DFT results

At the DFT-r2SCAN level, the (100) surface of Au3SnP7 [P21/m] (ending in Au2Sn over 2 P) shows an E_vac − EF of 5.1 eV.
At the DFT-r2SCAN level, the Pd10Mg5Si16 (111) surface [F-43m] (terminated by 3 Pd, with 3 Si beneath) shows an E_vac − EF of 4.9 eV.
According to DFT-r2SCAN, the Ni20Y6P13 (11-20) surface [P-6] (terminated by Y (out of YP), with P (out of YP2), Ni, Ni, P, Ni and 2 Ni beneath) has an E_vac − EF of 3.3 eV.
According to DFT-r2SCAN, the ZnPt2NiSc4 (0001) surface [R-3m] (Sc-terminated, with Pt beneath) has an E_vac − EF of 2.8 eV.
At the DFT-r2SCAN level, the η-Zn2Mg (10-11) surface (terminated by 2 Zn, with Zn beneath) shows an E_vac − EF of 4.4 eV.
At the DFT-r2SCAN level, the GaPd2Sc (100) surface [Fm-3m] (ScGa-terminated, with 2 Pd beneath) shows an E_vac − EF of 3.4 eV.
According to DFT-r2SCAN, the Zr3Y5N8 (0001) surface [R-3m] (terminated by a half layer of Y, with 4 N beneath) has an E_vac − EF of 3.5 eV.
According to DFT-r2SCAN, the Sc7AsS5 (010) surface [Cmcm] (As-terminated, with 2 S and 2 Sc beneath) has an E_vac − EF of 4.5 eV.
According to DFT-r2SCAN, the VTi3C4 (110) surface [Cmmm] (terminated by a half layer of Ti, with 2 C beneath) has an E_vac − EF of 2.9 eV.
At the DFT-r2SCAN level, the NiCr3S6O24 (10-11) surface [R3] (terminated by O (out of SO), with O, S (out of SO) and O beneath) shows an E_vac − EF of 8.7 eV.
According to DFT-r2SCAN, the (10-11) surface of beta-MoSi2 [P6222] (ending in Si over MoSi) has an E_vac − EF of 4.7 eV. In the lab, MoSi2 (I4/mmm) shows a work function of 4.73 eV.
At the DFT-r2SCAN level, the Rh2Gd (100) surface [Fd-3m] (terminated by a half layer of Rh, with Gd beneath) shows an E_vac − EF of 3.7 eV.
At the DFT-r2SCAN level, the AlPr2Ge6 (110) surface [C2/m] (terminated by 2 Ge, with Ge beneath) shows an E_vac − EF of 4.1 eV.
According to DFT-r2SCAN, the (001) surface of LuGa2 [Imma] (ending in 2 Ga over Lu) has an E_vac − EF of 4.4 eV.
According to DFT-r2SCAN, the GaAg2Mg (111) surface [Fm-3m] (Mg-terminated, with Ag beneath) has an E_vac − EF of 3.2 eV.
According to DFT-r2SCAN, the GaZnScY (111) surface [F-43m] (terminated by a half layer of Zn, with Sc beneath) has an E_vac − EF of 3.6 eV.
According to DFT-r2SCAN, the SnCu3 (110) surface [Cmcm] (Cu-terminated, with Cu, Sn, Cu and Cu beneath) has an E_vac − EF of 4.6 eV.
According to DFT-r2SCAN, the (100) surface of NiIr [C2/m] (ending in NiIr over NiIr) has an E_vac − EF of 5.3 eV.
At the DFT-r2SCAN level, the Co12Zr2P7 (11-20) surface [P-6] (terminated by Zr (out of Zr2P), with CoP and P beneath) shows an E_vac − EF of 3.8 eV.
According to DFT-r2SCAN, the (111) surface of TaRuRhZn [F-43m] (ending in Ru over Ta) has an E_vac − EF of 4.3 eV.
At the DFT-r2SCAN level, the (210) surface of Sc3Rh5B2 [P4/mbm] (ending in ScRh2 (out of Sc3Rh3) over Sc) shows an E_vac − EF of 4.0 eV.
At the DFT-r2SCAN level, the (10-11) surface of BaGa2H2 [P-3m1] (ending in H over H) shows an E_vac − EF of 3.5 eV.
According to DFT-r2SCAN, the Ni12CaB6 (10-11) surface [R-3m] (terminated by 2 Ni, with Ni beneath) has an E_vac − EF of 4.6 eV.
At the r2SCAN+rVV10 level, the Ba2As (110) surface [I4/mmm] (terminated by a half layer of Ba, with BaAs beneath) shows an E_vac − EF of 2.1 eV.
According to DFT-r2SCAN, the Sn3Pd2RuMg3 (11-20) surface [P-62m] (terminated by a half layer of Sn, with 2 Sn beneath) has an E_vac − EF of 4.5 eV.
At the DFT-r2SCAN level, the Co2TbB2 (001) surface [I4/mmm] (terminated by a half layer of Tb, with B beneath) shows an E_vac − EF of 2.0 eV.
According to DFT-r2SCAN, the L12 Rh3Ta (110) surface (terminated by 2 Rh, with TaRh beneath) has an E_vac − EF of 4.2 eV.
According to DFT-r2SCAN, the (110) surface of TbMgSn [I4/mmm] (ending in half a plane of Mg over TbSn) has an E_vac − EF of 3.9 eV.
According to DFT-r2SCAN, the Ag3Pt (100) surface [Pm-3m] (terminated by 2 Ag, with PtAg beneath) has an E_vac − EF of 4.3 eV.
According to DFT-r2SCAN, the (101) surface of Ti4GeSi7 [I212121] (ending in Ti over Si, Si, Ti, Si, Si, Ti, Si, Si, Ti, Si, Si, Ti, Si, Si, Ti and Si) has an E_vac − EF of 3.6 eV.
At the DFT-r2SCAN level, the (110) surface of LaCr4Al8 [I4/mmm] (ending in 2 Al over 2 Al and LaCr2) shows an E_vac − EF of 4.5 eV.
According to DFT-r2SCAN, the (100) surface of Pd3Sn4 [C2/m] (ending in half a plane of Sn over Sn and Pd) has an E_vac − EF of 4.5 eV.